First-principles data

Boltzmann equation in PET-OMat, on a structure that the potential relaxed and DFT didn't predicts that CuTa2O6 (P21/c) (temperature: 300) has a MLIP-BTE fraction of phonon thermal conductivity arising from intermode tunneling at 300 K of 16.04 %, a four-phonon scattering fraction for heat-carrying phonons at 300 K (BTE, MLIP) of 10.6 %, a MFP below which phonons contribute 50% of κ_lat at 300 K (ML potential, BTE) of 12.5 nm, an a-axis lattice thermal conductivity at 300 K (BTE, machine-learned potential) of 3.48 W/m·K, a MLIP-BTE κ_l ∥ b at 300 K of 3.70 W/m·K and a c-axis phonon thermal conductivity κ_ph at T = 300 K (Boltzmann transport equation, MLFF) of 3.12 W/m·K.